Q: What does harmonic transition-state theory on r²SCAN+rVV10//rev-vdW-DF2 give for the reaction AlH(CH3)2I* + TiI3* → Ti(CH3)I3* + AlH(CH3)I* on Al-terminated Al3Ti(110) (remark: the same calculation in rev-vdW-DF2 missed its lab check on barriers; may include the slab's own magnetism)?
A: The common logarithm of the rate constant of the back reaction in s⁻¹ per site, at 300 °C and unit coverages is 6.7.

Task: estimate the r²SCAN+rVV10 result for the reaction 1/2 Cl2(g) → Cl(surface) on (2×2)-O/Ru(0001) (1/4 ML O, hcp) with an additional 4.0 Cl nm⁻² adsorbed (lateral cell area of 1.01 nm²) (remark: this method missed its lab check; a rebuilt layer, which a real surface needn't reach).
Answer: average ΔE of reaction over the coverage range from zero to the present coverage -2.37 eV

Q: What does DD-r²SCAN give for P on O's site in MgO in Fm-3m (net spin 1 μB at charge +2 and 2 μB at charge +1) (remark: one charge is never the lowest (negative U); a lower electronic state was found; such values missed their lab check)?
A: The vertical luminescence energy for conduction-band electron capture, initial defect charge +2 is 2.30 eV, the vertical defect-to-conduction-band transition energy, initial charge +1 is 7.82 eV, the E_em for hole capture at q = +1 (vertical, if radiative) is 0.80 eV and the vertical hole photoionization energy of the defect in charge state +2 is 6.33 eV.

Task: estimate the ωB97M-V//r²SCAN+rVV10 result for AlMe3 adsorbed on amorphous SiO2 with 4.1 F per nm² (coverage 0.69 per nm², intact) (remark: not checked against measurements; one small patch, and a learned potential made the glass; the surface is metastable, as it has a lower form; at best metastable, as a reacted form is lower in r2SCAN+rVV10).
Answer: adsorption energy relative to ½ Al2Me6 -0.12 eV

Q: What does transition-state theory on rev-vdW-DF2//r²SCAN+rVV10 give for the etch step CHF3(g) → CHF2 (on 1 O) + F (on 1 Ga) (CHF3 breaking its C-F bond) on uncovered amorphous InGaZnO4 surface (lateral cell area of 1.16 nm²) (remark: not checked against measurements; a lower path may exist; one patch of a glass that a learned potential made)?
A: The log10 r (r in s⁻¹ per free site) from the gas phase at 1 Torr, 25 °C is -20.1, the log10 r (r in s⁻¹ per free site) from the gas phase at 1 Torr, 250 °C is -10.4, the log10 r (r in s⁻¹ per free site) from the gas phase at 1 Torr, 600 °C is -5.0, the log10 k (k in s⁻¹) at 25 °C, starting from the adsorbed state is -17.7, the log10 k (k in s⁻¹) at 250 °C, starting from the adsorbed state is -4.6 and the log10 k (k in s⁻¹) at 600 °C, starting from the adsorbed state is 2.5.

Q: What does DFT-r2SCAN give for a nearest-neighbor V_O–F_O pair in monoclinic HfO2 (at O sites with 4 Hf neighbors (average 2.20 Å) and 3 Hf neighbors (average 2.08 Å), spin moment 0 μB in the -1 charge state and 1 μB in the -2 charge state) (remark: a lower electronic state was found; one charge would lose its carrier to a band; the host also self-traps holes; such energies were too low in their lab check)?
A: The E_em for hole capture at q = -2 (vertical, if radiative) is 4.04 eV.

Task: estimate the RPBE//rev-vdW-DF2 result for *N2H4 + *F → *NH2NH + *HF over Mo/N-terminated β-phase Mo2N(001) (remark: not checked against measurements).
Answer: reaction energy relative to isolated adsorbed species, without coadsorbate interactions 0.87 eV

Task: estimate the scalar-relativistic ωB97M-V result for an isolated pair of neutral Br and Te atoms (lowest electronic state found, relative to the separate atoms) (remark: not checked against measurements).
Answer: pair interaction energy at an interatomic distance of 0.7 Å 911.0 eV, pair interaction energy at an interatomic distance of 0.8 Å 554.7 eV, pair interaction energy at an interatomic distance of 0.9 Å 343.5 eV, pair interaction energy at an interatomic distance of 1 Å 220.3 eV, pair interaction energy at an interatomic distance of 1.1 Å 145.8 eV and pair interaction energy at an interatomic distance of 1.2 Å 98.18 eV

Task: estimate the B3LYP-D4/C-PCM with no outer waters result for [Hf(H2PO2)(OH)3(H2O)2](aq) (distorted octahedral, singlet, ligand bound by 1 O; ligand, in any protonation state: hypophosphite).
Answer: Hf–O bond distance to the ligand 2.138 Å, d_min(Hf–OH) 2.005 Å, maximum Hf–OH bond distance 2.012 Å, shortest Hf–O(water) distance 2.309 Å and longest Hf–O(aqua) distance 2.346 Å

Q: What does RPBE//r²SCAN+rVV10 give for the reaction N(g) → N(surface) on initially bare Al(110), after adsorbing 17.8 N per nm² (0.90 nm² cell) (remark: r2SCAN+rVV10 missed its lab check; a rebuilt layer, which a real surface needn't reach)?
A: The average ΔE of reaction over the coverage range from zero to the present coverage is -6.73 eV.

Task: estimate the ωB97M-V without VV10//ωB97X-D3(BJ) result for gaseous Zr(NEtMe)2 (name: bis(ethylmethylamido)zirconium) (remark: not checked against measurements; a ground state's spin is unsure; spin-contaminated).
Answer: orientationally averaged static electronic polarizability 26.6 Å3

Q: What does RPBE//rev-vdW-DF2 give for Mo((CH3)3CN)2(N(CH3)2) adsorbed on Mo(110) (remark: the same calculation in rev-vdW-DF2 missed its lab check)?
A: The formation energy w.r.t. Mo(s) + CH4(g) + NH3(g) + H2(g) is 9.59 eV.

Task: estimate the detailed balance with unit sticking on rev-vdW-DF2 result for the TaI4 adsorbate on an ε-TaN(10-11) slab with N termination (remark: this method missed its lab check on binding energies; some starts fell apart, so it may be short-lived).
Answer: log10 k_des(200 °C) in s⁻¹ -39.1, log10 k_des(300 °C) in s⁻¹ -29.1 and log10 k_des(400 °C) in s⁻¹ -22.2

Q: What does PBEsol on r²SCAN geometries give for Os on Cu's site at the top of the slip by 1/2[1-10] on (110) in Cu in Fm-3m (remark: not checked against measurements)?
A: The segregation energy at the site closest to the fault plane (negative = bound) is 0.303 eV and the segregation energy at the lowest-energy site near the fault (negative = bound) is 0.015 eV.

Q: What does rev-vdW-DF2//r²SCAN+rVV10 give for ZrCl4 on a Ge(100)-(2×1) slab whose dimer atoms each carry one Cl (molecularly adsorbed at 0.78 per nm²) (remark: not checked against measurements)?
A: The electronic adsorption energy ΔE_ads, exothermic negative is -0.30 eV.

Q: What does LC-ωPBE-D3(BJ)/SMD//B3LYP-D4 with no outer waters give for ligand exchange between [Ge(HO2)(OH)5]²⁻ and H2O2 in water (yielding [Ge(HO2)2(OH)4]²⁻ + H2O) (ligand, in any protonation state: peroxide) (remark: not checked against measurements, and ωB97M-V/SMD's mean absolute error on binding constants is 8.1 log units)?
A: The logarithm of the equilibrium constant (log_10 K) at 25 °C is 3.1.